[GGA-PBEsol] Mg2Al3InO8 [Cm], cell parameters taken from Mg2Al3GaO8: lowest optical phonon at the zone centre (negative if imaginary) = 58.23 cm⁻¹, mean electronic relative permittivity = 3.611, long-wavelength refractive index (mean over directions) = 1.900